Simulation summary

wet-etch intermediate for aqueous cleavage of the In-Sb bond in In(OH)2(H2O)-SbH2, a cluster model of InSb, by water, 3 further explicit waters, in pure water, hydrolysis; at this point: with the bond broken and no new group other than water on the metal by ωB97M-V/SMD//B3LYP-D4 => WBI of the In–Sb bond to the leaving group 0.04, IAO charge on the central In atom 1.59 e, IAO partial charge of the leaving antimony atom -0.48 e